compound & symmetry & method & remark & result & expt. \\
\hline
VW$_{3}$C$_{4}$ & P6$_{3}$/mmc & r2SCAN & the magnetic order is undecided & maximum atomic magnetic moment μ$_{max}$ 0.64 μ_B; saturation magnetization 0.11 T; magnitude of the spin polarisation P at the Fermi energy 50 %; ferromagnetic stabilization energy relative to the lowest competing magnetic order 3 meV per magnetic atom & - \\
F-43m ZnTe(110) on P-4m2 AlInAs2(100) [zincblende (110)] & - & r2SCAN+rVV10 & - & work per unit area to separate the interface into two free surfaces 1.33 J/m2; shortest interfacial contact distance 2.40 Å; interface dipole potential -0.141 eV & - \\
hexagonal Mg(0001)/D88 Ti$_{5}$Si$_{3}$(0001) interface & - & r2SCAN+rVV10 & - & work per unit area to separate the interface into two free surfaces 1.85 J/m2; shortest interfacial contact distance 2.62 Å; contact potential difference Φ(film) − Φ(substrate) -0.515 eV & - \\
trigonal AlPO$_{4}$(0001)/rhombohedral MnTiO$_{3}$(0001) interface & - & r2SCAN+rVV10 & - & work per unit area to separate the interface into two free surfaces 2.18 J/m2; shortest interfacial contact distance 1.76 Å; interface dipole potential 3.92 eV & - \\
cubic AuZn(100)/hexagonal AlN(10$\bar{1}$0) interface, coincidence cell 2 & - & r2SCAN+rVV10 with HSE06 band edges & this method failed a lab check: a barrier's change between two metals on one substrate & E$_{c}$ − E$_{F}$ at the interface 3.04 eV; E$_{F}$ − E$_{v}$ at the interface 2.60 eV & - \\
cubic RbI(110)/orthorhombic BaI$_{2}$(101) interface, coincidence cell 3 & - & r2SCAN+rVV10 with HSE06 band edges & - & valence band offset ΔE$_{v}$ (positive if lower in the substrate) -0.175 eV; conduction band offset ΔE$_{c}$ (positive if lower in the substrate) 0.534 eV & - \\
interface of In$_{0.3125}$Ga$_{0.6875}$As$_{0.375}$Sb$_{0.625}$ with AlSb$_{0.5}$As$_{0.5}$ on InAs(001) & - & HSE06+SOC & - & conduction band offset ΔE$_{c}$ (positive if lower in the first layer) 0.553 eV; valence band offset ΔE$_{v}$ (positive if lower in the second layer) 0.491 eV; computed E$_{g}$(first layer) 0.308 eV; computed E$_{g}$(second layer) 1.35 eV & - \\
hexagonal Dy(10$\bar{1}$0)/tetragonal NbP(103) interface & - & r2SCAN+rVV10 & - & work per unit area to separate the interface into two free surfaces 3.20 J/m2; shortest interfacial contact distance 2.69 Å; contact potential difference Φ(film) − Φ(substrate) -1.51 eV & - \\
monoclinic As$_{2}$Se$_{3}$(010)/orthorhombic Zn$_{2}$SnO$_{4}$(010) [spinel (110)] interface & - & r2SCAN+rVV10 & - & work per unit area to separate the interface into two free surfaces 0.682 J/m2; shortest interfacial contact distance 1.83 Å; interface dipole potential 0.214 eV & - \\
Ca$_{2}$Bi$_{2}$O$_{7}$ & P3$_{1}$21 & r2SCAN & - & volume per atom 14.1 Å3/atom & - \\
I4/mmm WSi2(101) on Imma Zn2SnO4(100) [spinel (110)] & - & r2SCAN+rVV10 & - & shortest interfacial contact distance 1.63 Å; interface dipole potential -1.16 eV & - \\
cubic TiN(100)/tetragonal Sr$_{3}$Ti$_{2}$O$_{7}$(001) interface & - & r2SCAN+rVV10 & - & shortest interfacial contact distance 1.95 Å; interface dipole potential 1.37 eV & - \\
hexagonal V$_{2}$AlC(0001)/rock-salt MgO(100) interface, coincidence cell 2 & - & r2SCAN+rVV10 & this method failed a lab check: work of separation & work per unit area to separate the interface into two free surfaces 0.924 J/m2 & - \\
Ag/GaP(100) stack & - & r2SCAN with HSE06 band edges & this method failed a lab check: a barrier's change between two contacts on one III–V crystal; this method failed a lab check: a barrier's change between two nitrides or other such compounds on Si or Ge & E$_{c}$ − E$_{F}$ at the interface 1.43 eV; E$_{F}$ − E$_{v}$ at the interface 0.808 eV & Ag on GaP: Schottky barrier for electrons = 1.2 eV (298 K, chemically prepared surface, photoresponse) \\
hexagonal ZnO(0001)A/antifluorite Li$_{2}$O(111) interface & - & r2SCAN+rVV10 with HSE06 band edges & - & valence band offset ΔE$_{v}$ (positive if lower in the substrate) 0.766 eV; conduction band offset ΔE$_{c}$ (positive if lower in the substrate) -3.38 eV & - \\
orthorhombic Ba$_{2}$PdF$_{6}$(100)/tetragonal BaTiO$_{3}$(100) interface & - & r2SCAN+rVV10 with HSE06 band edges & - & valence band offset ΔE$_{v}$ (positive if lower in the substrate) 0.267 eV; conduction band offset ΔE$_{c}$ (positive if lower in the substrate) 1.01 eV & - \\
I4/mmm PbF4(001) on P42/mnm TiO2(100) & - & r2SCAN+rVV10 with HSE06 band edges & - & valence band offset ΔE$_{v}$ (positive if lower in the substrate) -1.79 eV; conduction band offset ΔE$_{c}$ (positive if lower in the substrate) -1.41 eV & - \\
cubic CaF$_{2}$(111)/orthorhombic SrZnO$_{2}$(001) interface & - & r2SCAN+rVV10 & - & work per unit area to separate the interface into two free surfaces 1.33 J/m2; shortest interfacial contact distance 2.28 Å; interface dipole potential -0.194 eV & - \\
P42/mnm RuO2(110) on Pnma TiSi(001) & - & r2SCAN+rVV10 & - & work per unit area to separate the interface into two free surfaces 3.35 J/m2; shortest interfacial contact distance 1.68 Å; contact potential difference Φ(film) − Φ(substrate) 1.60 eV & - \\
cubic RuAl(110)/cubic TiPtSn(110) interface & - & r2SCAN+rVV10 & this method failed a lab check: work of separation & work per unit area to separate the interface into two free surfaces 4.57 J/m2 & - \\
a-AlPO$_{4}$ on a GaN substrate & - & r2SCAN & a learned potential made the glass & volumetric mass density of the gate dielectric 2.14 g/cc; high-frequency dielectric constant of the insulator 2.07 & - \\
YHf$_{8}$Ga$_{3}$ & P4/mmm & r2SCAN & - & ρ 11.71 g/cc; energy above the convex hull of competing phases 153 meV atom⁻¹; cohesion energy 5.50 eV/atom; DOS at the Fermi level 0.94 per eV per atom & - \\
La$_{5}$Si$_{3}$Br & P6$_{3}$/mcm & r2SCAN+rVV10 & - & bulk modulus K 60 GPa & - \\
monoclinic Ga$_{2}$O$_{3}$(100)/cubic CoCr$_{2}$O$_{4}$(100) interface & - & r2SCAN+rVV10 & - & work per unit area to separate the interface into two free surfaces 1.21 J/m2; shortest interfacial contact distance 1.94 Å; interface dipole potential 0.245 eV & - \\
hexagonal Cr$_{2}$AlC(0001)/cubic CaS(100) interface & - & r2SCAN+rVV10 with HSE06 band edges & this method failed a lab check: a barrier's change between two metals on one substrate & E$_{c}$ − E$_{F}$ at the interface 0.0683 eV; E$_{F}$ − E$_{v}$ at the interface 3.33 eV & - \\
LaYScAlO$_{6}$ & P$\bar{1}$ & r2SCAN & - & minimum matching area on Si(001) within 2% lattice mismatch 59 Å²; epitaxial strain on Si(001) (best simple match) 1.0 % & - \\
hexagonal Zr(10$\bar{1}$1)/orthorhombic CaZrO$_{3}$(001) interface & - & r2SCAN+rVV10 with HSE06 band edges & this method failed a lab check: a barrier's change between two metals on one substrate & E$_{c}$ − E$_{F}$ at the interface 0.815 eV; E$_{F}$ − E$_{v}$ at the interface 4.82 eV & - \\
TiO$_{2}$(112) [I4$_{1}$/amd]/cubic TlBr(100) interface & - & r2SCAN+rVV10 with HSE06 band edges & - & valence band offset ΔE$_{v}$ (positive if lower in the substrate) -3.19 eV; conduction band offset ΔE$_{c}$ (positive if lower in the substrate) -1.45 eV & - \\
Ba7SrPb4Ti4O24 & R-3m & r2SCAN & - & bulk modulus K 150 GPa & - \\
R-3c Al2O3(11-23) on F-43m BN(100) & - & r2SCAN+rVV10 with HSE06 band edges & - & valence band offset ΔE$_{v}$ (positive if lower in the substrate) -3.13 eV; conduction band offset ΔE$_{c}$ (positive if lower in the substrate) -0.722 eV & - \\
monoclinic ZnWO$_{4}$(111)/monoclinic ZrO$_{2}$(11$\bar{1}$) interface & - & r2SCAN+rVV10 with HSE06 band edges & - & valence band offset ΔE$_{v}$ (positive if lower in the substrate) -0.158 eV; conduction band offset ΔE$_{c}$ (positive if lower in the substrate) -1.01 eV & - \\
β-Mo$_{2}$N(001)/tetragonal GeO$_{2}$(100) interface & - & r2SCAN+rVV10 with HSE06 band edges & this method failed a lab check: a barrier's change between two metals on one substrate & E$_{c}$ − E$_{F}$ at the interface 0.00730 eV; E$_{F}$ − E$_{v}$ at the interface 3.74 eV & - \\